amorphous SiO2 with 4.1 OH per nm², SiHCl3 adsorbed, 1.45 nm² cell
functional: ωB97M-V//r²SCAN+rVV10
remark: not checked against measurements; one patch of a glass that a learned potential made; the slab has a lower form
molecular adsorption energy (negative if bound): -0.68 eV

bare molybdenum(110), reaction [C6H5N]H* + MoCl5 → [C6H5N]MoCl4* + HCl at a full inhibitor layer of aniline (bound by aniline → C6H6N* + ½ H2; 2.6 per nm²), supercell area 1.54 nm², p_gas = 10 Pa
functional: transition-state theory on r²SCAN+rVV10
remark: not checked against measurements; each molecule is taken to wait as the bound ion; with estimated vibrations
log10 of the reverse rate constant in s⁻¹ (400 °C): 7.1
Arrhenius activation energy of desorption of the gaseous product (400 °C): 0.45 eV
log10 of the prefactor of desorption of the gaseous product in s⁻¹ (400 °C): 15.5
log10 of the rate constant of desorption of the gaseous product in s⁻¹ (400 °C): 12.1
log10 of the reaction probability per collision (400 °C): -1.8

amorphous InGaZnO4 with a low mass density of 5.53 g cm⁻³, O atom (bonded to 1 In, 1 Ga and 2 Zn; 2.95 Å from the defect) at interstitial H (charge -1; as a hydroxyl; nearest metals Zn at 2.5 Å, Ga at 2.6 Å, In at 2.7 Å, Zn at 2.8 Å and Ga at 3.0 Å)
functional: HSE06 on r²SCAN geometries
remark: such values missed their lab check; a learned potential made the glass; the structure isn't a minimum in HSE06; metals trap two of the electrons, and in HSE06 such forms are almost never as stable as charge +1; includes a lasting rearrangement of the glass
quadrupole coupling C_Q of ¹⁷O: 2.26 MHz

thermal ALD of Ru on Ru(0001) from Ru(CO)5, then CH3CH(CH3)OH, doses: 10 Pa for 2 s then 100 Pa for 10 s, with 5 s purges
functional: a mean-field microkinetic model on r²SCAN+rVV10//rev-vdW-DF2 (worse than guessing on published processes)
remark: this model missed its lab check; the model has no sink for the precursor's carbon, so any that stays limits growth; unlimited, CVD-like growth from an endless supply of gas, with solid C favoured
net Ru growth per cycle (100 °C): 0.30 atoms/nm²
net Ru growth per cycle (200 °C): 120 atoms/nm²
net Ru growth per cycle (300 °C): 19000 atoms/nm²
net Ru growth per cycle (400 °C): 130000 atoms/nm²

surface-fluorinated (-111)-oriented monoclinic HfO2 (fluorine areal density 18.3 nm⁻²), surface Hf atom (bonded to 4 O and 4 F; 2.4 Å below the adsorbate-free surface's top heavy atom; one of 3 alike) beside intact adsorbed SiMe3(NMe2), coverage 0.76 × 10¹⁴ cm⁻²
functional: r²SCAN ΔSCF on r²SCAN+rVV10 geometries
remark: its lab check passed, but had no case like this; the surface is metastable, as it has a lower form; a bond of the surface opens; less sure for a transition metal in a compound
core-level Hf 4f7/2 binding-energy shift (relative to the substrate's own line): 0.88 eV
initial-state part of the Hf 4f7/2 shift (relative to the substrate's own line): 0.69 eV
final-state (screening) part of the Hf 4f7/2 shift (relative to the substrate's own line): 0.19 eV

Si(100)-(2×1), with one H on each dimer atom, inhibitor layer of butylphosphonic acid (bound by BuPO3H2 + H* → PC4H10O3* + H2), 1.18 nm² cell
functional: HSE06-D3(BJ)//r²SCAN+rVV10
remark: r2SCAN+rVV10 missed its lab check on layers' densities and losses; this layer may not form
saturation coverage (until sites run out or further molecules gain over 0.5 eV less than the first): 5.1 molecules per nm²

AlMe3 adsorbed on β-Si3N4(0001) with 6.0 Cl and 6.0 NH per nm², not dissociated, surface concentration 0.67E14 cm-2
functional: HSE06-D3//r²SCAN+rVV10
remark: not checked against measurements; counts from the monomer, though the vapour can be largely dimers; at best metastable, as a reacted form is lower in r2SCAN+rVV10
adsorption energy (negative if bound): -0.46 eV

clean bixbyite In2O3(111), reaction In(acac)3* + 3 H* (on O) → In vacancy holding 3 H + In(acac)3(g) at a top In atom (originally bonded to 5 O), surface unit cell of 1.78 nm²
functional: ωB97M-V//r²SCAN+rVV10
remark: not checked against measurements; a state may be metastable; crowded by its periodic images
desorption energy of the etch product: 3.66 eV